DFT results

rs-MgO (16-f.u. supercell, 4 Mg replaced with Be), one quasi-random supercell, film orientation: (001), biaxial strain: +1%, space group: P1, pseudocubic axes: a ≤ b by DFT (PBEsol) (remark: not checked against measurements; includes local shifts around the defects) → average polar displacement of Mg along a 0.052 angstrom, mean Mg polar displacement along the b axis 0.056 angstrom, mean Mg polar displacement along the c axis 0.069 angstrom, polarization estimated from nominal ionic charges 51.4 μC cm⁻²
rs-MgO (16-f.u. supercell, 2 Mg replaced with Be), lowest arrangement found, stress-free, space group Cc, pseudocubic axes a ≤ b ≤ c by DFT-LDA (remark: not checked against measurements; includes local shifts around the defects) → average polar displacement of Mg along a 0.031 angstrom, mean Mg polar displacement along the b axis 0.000 angstrom, mean Mg polar displacement along the c axis 0.038 angstrom, polarization estimated from nominal ionic charges 19.0 μC cm⁻²